MACE-MPA-0 (machine-learned potential) run on Y3PtZn2 (P4/mmm) finished: minimum optical phonon frequency ω_min at the Γ point (imaginary modes negative) = 59.97 cm-1
SevenNet-0 (machine-learned potential) run on IrRh2Zn (I4/mmm) (remark: doubtful: it relaxed to a cell whose proportions differ from the given one's by over 8%) finished: minimum optical phonon frequency ω_min at the Γ point (imaginary modes negative) = 132.4 cm-1